Experimentally, SiZrO4 (zircon, I41/amd) has a formation enthalpy of -2034.2 kJ/mol (298 K). We ran revTPSS on SiZrO₄ in Cmmm (remark: doubtful: it includes the strain energy of another functional's geometry) and found that its ΔEf is -2.87 eV per atom.
We ran BLYP on AgCoO2 in P63mc and found that its ΔEf is -0.84 eV per atom.
When BaSrPb2O6 in P4/mmm is calculated with LDA (remark: doubtful: it includes the strain energy of another functional's geometry), the ΔEf is -2.02 eV per atom.
We ran PBEsol on cubic double perovskite barium bismuthate and found that its ΔEf is -1.83 eV per atom.